Simulation summary

Mg2CdSe3 (Cc) | r2SCAN | me*: 0.19 m0
CuNi3V4O14 (P1) | r2SCAN (remark: doubtful) | me*: 7.46 m0
KLiTe (P4/nmm) | r2SCAN | me*: 0.27 m0
CsKNa2Mg4Bi4 (I4mm) | LDA (remark: doubtful: the gap is so narrow that the bands may be inverted) | me*: 0.04 m0
BiSbSeTe2 (Cm) | r2SCAN+D4 | me*: 0.10 m0
Sr4O2TeSe (Amm2) | GAM | me*: 0.28 m0
BaCuBiTe3 (P21/m) | PBEsol | me*: 0.21 m0
Zr2Pd2InBi (I-42d) | HSE06 (remark: doubtful) | me*: 0.44 m0
BaSrCaPbSe4 (P2/m) | HLE17 (remark: doubtful) | me*: 0.58 m0
TlSe-type KInS2 (I4/mcm) | MGGAC | me*: 0.34 m0
Cd3HgSSe3 (Amm2) | SCAN+rVV10 | me*: 0.05 m0
LaCuHf2N4 (Cmcm) | r2SCAN | me*: 0.59 m0
ScBi4SbTe9 (Cm) | r2SCAN+D3(BJ) | me*: 0.26 m0
ZrSn4S10 (C2/m) | rev-vdW-DF2 (remark: doubtful) | me*: 1.33 m0
Ca2MgSbBi (Cmc21) | N12-SX | me*: 0.27 m0
InAt3 (C2/m), sheet, 2 layers | HSE06+D3 (remark: doubtful) | me*: 0.25 m0
InSb3S6 (Cmc21), two-dimensional (2D) nanosheet, thickness 1 layer | r2SCAN | me*: 0.36 m0
In2GaAlPAs3 (Fmm2) | PBEsol | me*: 0.04 m0
ScSe2 (P-1), two-dimensional (2D) nanosheet, 3 ML | SCAN+rVV10 (remark: doubtful) | me*: 0.84 m0
BaZrO3 (R-3) | PBEsol | me*: 0.51 m0
Cs2PoCl2Br4 (I4/mmm) | PBEsol | me*: 0.46 m0
BiSeI (P21/m), two-dimensional (2D) nanosheet, thickness 1 layer | LDA | me*: 0.22 m0
ScInS2 (P63/mmc) | rMS-RPBEl | me*: 0.42 m0
Sn2Ge2SeS5 (P21) | r2SCAN+rVV10 | me*: 1.00 m0
InGa5NP4As (R3) | r2SCAN+D3(BJ)-ATM | me*: 0.10 m0
ordered HfS1.2Se0.8 (C2/m), two-dimensional (2D) nanosheet, 2 ML | HSE06+D3(BJ) (remark: doubtful) | me*: 0.44 m0
γ-PdCl2, two-dimensional (2D) nanosheet, 2 ML | rVV10 | me*: 0.75 m0
Ca2LaTaO6 (C2/m) | vdW-DF-C09 | me*: 0.76 m0
SnGeS2Se2 (P21/m), two-dimensional (2D) nanosheet, 3 ML | HSE06 (remark: doubtful) | me*: 0.30 m0
CsRhSe2 (R3m) | MS-PBEl | me*: 0.42 m0
SrCrMn2F8 (Cmmm) | HSE06 (remark: not the ground state) | me*: 0.55 m0
CaPdSeO6 (P312) | r2SCAN | me*: 2.98 m0